DFT (r2SCAN) gives CaSi2B2O8 (space group P-1) a crystallographic density Dx of 3.77 g cm⁻³, a decomposition energy (negative if stable) of 161 meV atom⁻¹ and a cohesive energy of 6.37 eV/atom. Experiment gives CaSi2B2O8 (danburite, Pnma) a density of 3 g/cm³ (298 K, specific gravity).

DFT (r2SCAN) gives CuCo2S4 (space group Fd-3m) a crystallographic density Dx of 4.91 g cm⁻³, a decomposition energy (negative if stable) of -41 meV atom⁻¹, a cohesive energy of 4.11 eV/atom and a total DOS at the Fermi energy of 0.58 per eV per atom. When it is measured, the density is 4.85 g/cm³ (carrollite, mineral, specific gravity).

r²SCAN+D4 gives Cd2TeI3 (space group P2_1/c) a crystallographic density Dx of 5.22 g cm⁻³ and a decomposition energy (negative if stable) of 28 meV atom⁻¹.

r²SCAN+U predicts that MgMnTe2 (space group P-4m2) has a crystallographic density Dx of 4.17 g cm⁻³ and a decomposition energy (negative if stable) of 0 meV atom⁻¹.

DFT (r2SCAN) predicts that BiBr3 (space group Pnma) (no spin) has a crystallographic density Dx of 5.49 g cm⁻³ and a cohesive energy of 2.35 eV/atom. When BiBr3 (P21/c) is measured, the density is 5720 kg/m³ (298 K) and the cohesive energy is 1.96 eV per atom (heats of formation).

DFT (r2SCAN) gives Ti10Ga3Sb3 (space group P-62m) a crystallographic density Dx of 6.23 g cm⁻³, a decomposition energy (negative if stable) of 48 meV atom⁻¹, a cohesive energy of 4.48 eV/atom and a total DOS at the Fermi energy of 0.61 per eV per atom.

r²SCAN+rVV10 gives arsenopyrite (iron arsenic sulfide) a crystallographic density Dx of 6.39 g cm⁻³, a decomposition energy (negative if stable) of -36 meV atom⁻¹ and a cohesive energy of 4.09 eV/atom. As measured, it has a density of 6 g/cm³ (arsenopyrite, given as specific gravity).

r²SCAN+rVV10 gives Ba3Nb2S7 (space group I4/mmm) a crystallographic density Dx of 4.62 g cm⁻³, a decomposition energy (negative if stable) of 16 meV atom⁻¹, a cohesive energy of 5.35 eV/atom and a total DOS at the Fermi energy of 0.23 per eV per atom.